Simulation summary

- Pb7Bi4Se13 (P-1), neutral Cu interstitial, 48-atom cell, from the pure elements: optPBE-vdW (remark: doubtful: it includes the strain energy of another functional's geometry) formation enthalpy 1.06 eV
- thortveitite-type scandium pyrogermanate (C2/m), Be-for-Ge substitution, 1 out of 6: r2SCAN net spin magnetic moment per cell 2 μ_B, max. atomic spin moment m$_s$ 0.477 μ_B
- TaMoSe$_3$Te, Ga-for-Mo substitution (next to 3 Se and 3 Te) in a sheet, 1 out of 6: r2SCAN (remark: doubtful) E$_{vac}$ − E$_F$ 5.17 eV
- hexagonal La$_3$AuAl$_3$Si$_2$ (P-62m): r2SCAN density of electronic states g(E) within roughly 0.2 eV on either side of the Fermi level 0.448 states/eV per atom
- orthorhombic Rb$_2$TeSe$_2$ (Cmc2$_1$), (110)-oriented surface, 6.3 Å thick: r2SCAN calculated lowest direct bandgap 1.728 eV
- tetragonal VHfTaC$_3$ (I4mm), (100)-oriented surface, 9.4 Å thick: r2SCAN+rVV10 E$_{vac}$ − E$_F$ 3.89 eV
- tetragonal YIrPtSi$_2$ (P4/nmm), neutral Pt on the Ir site, periodic cell with 40 atoms: PBEsol density of electronic states g(E) within roughly 0.4 eV on either side of the Fermi level 0.341 states/eV per atom
- Sr2ZrTiO6 (I4/m): MACE-MPA-0 (machine-learned potential) formation energy -3.33 eV atom⁻¹
- Zr2Rh2In (P4/mbm): HSE12 density of electronic states g(E) within roughly 0.4 eV on either side of the Fermi level 0.456 states/eV per atom
- tetragonal SrRuSn$_3$ (I4mm), Pb-for-Sn substitution (6-fold site), 1 out of 15: optB88-vdW (remark: doubtful: it includes the strain energy of another functional's geometry) energy of substitution 0.46 eV
- orthorhombic Ca$_3$Cu$_2$Ga$_9$ (Immm), Si-for-Ga substitution (6-fold site), 11.1% Si doping: rev-vdW-DF2 density of electronic states g(E) within roughly 0.4 eV on either side of the Fermi level 0.319 states/eV per atom
- MoSi2-type Ti$_2$Pd (I4/mmm), (101)-oriented surface, 11.8 Å thick: r2SCAN+SOC density of electronic states g(E) within roughly 0.2 eV on either side of the Fermi level 0.927 states/eV per atom
- triclinic TlHgInBr$_3$Cl$_3$ (P1): SevenNet-l3i5 (machine-learned potential) arithmetic mean of the Voigt and Reuss shear moduli 3.92 GPa, Hill Young's modulus E$_H$ 10.31 GPa, ω$_{max}$(Γ) of the simulation cell 269.3 cm^-1, mixing energy relative to TlHgInCl$_6$ and TlHgInBr$_6$ in the P312 structure -8.610 meV/atom, Poisson's ratio (Hill) 0.314, longitudinal sound velocity v$_l$ (polycrystalline) 1.792 km/s
- Zr5Sn3Si (P63/mcm), Ga substituting for Si, 1 in 4: r2SCAN lattice parameter along the a axis 8.677 angstrom, lattice parameter c 5.887 angstrom, average nearest-neighbor distance at the 8-coordinate dopant site 2.773 angstrom, relative change in volume per atom 0.203 %
- rhombohedral Mg$_2$Au$_4$CuSn (R-3m): r2SCAN density of electronic states g(E) within roughly 0.2 eV on either side of the Fermi level 0.274 states/eV per atom
- Ba4Ta2O9 (P63/m), Ge substituting for O (5-fold site), 1 in 18: HISS+SOC calculated max. energy gap near E$_F$ 2.875 eV, calculated energy separation between the highest filled and lowest empty states 1.708 eV
- KTe (P63/mmc), (11-20) surface, 8.3 Å film: LDA E$_{vac}$ − E$_{CBM}$ 3.32 eV
- orthorhombic IrB$_2$ (iridium diboride) (Pmmn), (001)-oriented surface, 8.0 Å thick: MS-PBEl density of electronic states g(E) within roughly 0.2 eV on either side of the Fermi level 0.395 states/eV per atom
- monoclinic Pd$_7$Au$_5$ (C2/m), (100)-oriented surface, 19.2 Å thick: EAM (force field) surface energy γ 1.28 J/m2
- LaGa (Cmcm): r2SCAN bulk elastic modulus 59 GPa
- tetragonal ZrNi$_2$Si$_2$ (I4/mmm), Au-for-Si substitution, 1 out of 10: PBEsol lattice parameter along the a axis 3.754 angstrom, lattice parameter c 9.735 angstrom, average nearest-neighbor distance at the 5-coordinate dopant site 2.455 angstrom, relative change in volume per atom 2.301 %
- cubic Ti$_4$Ir$_7$Si$_6$ (Im-3m), Mg-for-Ti substitution, 1 out of 8: r2SCAN energy of substitution 0.49 eV
- rhombohedral CaMo$_6$S$_8$ (R-3): HSE06 density of electronic states g(E) within roughly 0.4 eV on either side of the Fermi level 0.420 states/eV per atom
- Zn2GeSiN4 (Pm), neutral N-on-Zn antisite (4-fold site), 32-atom cell: optB88-vdW net spin magnetic moment per cell 1 μ_B, max. atomic spin moment m$_s$ 0.410 μ_B
- orthorhombic KIO$_2$F$_2$ (potassium difluoroiodate) (Pca2$_1$), (100)-oriented surface, 4.1 Å thick: mBEEF (remark: doubtful: it includes the strain energy of another functional's geometry) surface energy γ 0.21 J/m2
- tetragonal ZrNiGe$_2$ (P4/nmm), neutral Zr monovacancy, periodic cell with 32 atoms: HSE06 density of electronic states g(E) within roughly 0.4 eV on either side of the Fermi level 0.454 states/eV per atom
- tetragonal Zr$_4$Ir$_4$FeCoNi$_2$Al$_4$ (I-42m): GAM (remark: doubtful) formation energy -0.60 eV atom⁻¹
- monoclinic HCuOF (P2$_1$/c): PBEsol max. atomic spin moment m$_s$ 0.594 μ_B
- monoclinic In$_3$Ga$_5$Al$_2$As$_2$Sb$_8$ (Pm): r2SCAN formation energy -0.24 eV atom⁻¹
- orthorhombic Pt$_2$B (Fddd): r2SCAN-L density of electronic states g(E) within roughly 0.4 eV on either side of the Fermi level 0.295 states/eV per atom
- orthorhombic TaV$_2$Ge$_6$ (C222): MACE-MPA-0 (machine-learned potential) (remark: without LO-TO splitting) highest optical phonon frequency at Γ 266 cm^-1
- FePtCu (Imm2): PBEsol+DMFT highest long-lived on-site d-electron moment in the paramagnetic (PM) phase 2.648 μ_B, largest instantaneous d-shell magnetic moment 2.837 μ_B